Simulation summary

NbO-type WN(110) surface, d$_{slab}$ = 12.5 Å
functional: r²SCAN
average nearest-neighbor distance: 1.958 angstrom
film thickness measured between the outermost atomic centers: 11.21 angstrom
minimum nearest-neighbour distance: 1.874 angstrom

InGa$_{7}$P$_{2}$As$_{6}$ (Cmm2), In$_{Ga}^{0}$ (site 1 of 5), 32-atom supercell, referenced to the pure elements
functional: r2SCAN+D4
E$_{form}$: 0.27 eV